## TaNb3N4 (C2)
DFT-r2SCAN results
average distance between Nb and its 6 nearest neighbours: 2.236 Å
average distance between Ta and its 6 nearest neighbours: 2.226 Å

## Ag3Sb (Pmm2), Mg incorporated on the Ag sublattice (site 3 of 3), with 16.7% magnesium
DFT-r2SCAN results
DOS within ~0.4 eV of E_F: 0.285 states/eV per atom

## NiPd2IrGe2 (P-4m2)
DFT-PBEsol results
cell volume per atom: 14 Å3/atom

## Sn4GeS3Te2 (R3m), (010) surface plane, 6.2 Å slab
DFT-r2SCAN results
remark: doubtful: it includes the strain energy of another functional's geometry
surface energy per unit area: 0.3 J/m^2